DFT results

compound	space group	theory	states at the Fermi level [per eV per atom]
BaIn3Al	I4mm, tetragonal	r²SCAN	0.20
TbFeSi	P4/nmm	r²SCAN	0.77
Bi3Pt3O11	Pn-3, cubic	r²SCAN	0.35
Th2Ni7	R-3m, rhombohedral	r²SCAN	0.75
V6Ga7	Cm, monoclinic	r²SCAN	0.49
SrAgZnSn2	I-4m2, tetragonal	r²SCAN	0.22
Ba2SmReO6	Fm-3m, cubic	r²SCAN	0.40
ZrTi5N6	C2/m	r²SCAN	0.42
Ta5Mn	C2/m	r²SCAN	0.91
TiCuSn	I4/mmm	r²SCAN	0.40
Pd3S	I-4, tetragonal	r²SCAN	0.30
Sc4In	I4/m, tetragonal	r²SCAN	0.75